DFT results

formula & system & method & remark & result \\
\hline
ABC-type thermal ALD of Ru on Ru(0001) (A = RuH$_2$(PF$_3$)$_4$, B = O$_2$, C = H$_2$) & doses: 10 Pa for 2 s then 100 Pa for 10 s then 100 Pa for 10 s, with 5 s purges & a mean-field microkinetic model on rev-vdW-DF2 (worse than guessing on published processes) & this model missed its lab check; unlimited, CVD-like growth from an endless supply of gas; not yet steady & net Ru loading per cycle at T = 400 °C 0.59 atoms/nm² \\
thermal ALD of RuSi using Ru(CO)$_5$ followed by SiHCl$_3$ and then H$_2$ on Ru/Si-terminated CsCl-type RuSi(110) & doses: 10 Pa for 2 s then 100 Pa for 10 s then 100 Pa for 10 s, with 5 s purges & a mean-field microkinetic model on optB88-vdW//rev-vdW-DF2 (worse than guessing on published processes) & this model missed its lab check; growth from the precursor alone may be false; the model has no sink for the precursor's carbon, so any that stays limits growth; unlimited, CVD-like growth from an endless supply of gas, off the film's composition, with solid C favoured & net Ru loading per cycle at T = 100 °C 1.8 atoms/nm²; net Si loading per cycle at T = 100 °C 0.071 atoms/nm²; net Ru loading per cycle at T = 200 °C 390 atoms/nm²; net Si loading per cycle at T = 200 °C 3.3 atoms/nm²; net Ru loading per cycle at T = 400 °C 130000 atoms/nm²; net Si loading per cycle at T = 400 °C 3.9 atoms/nm² \\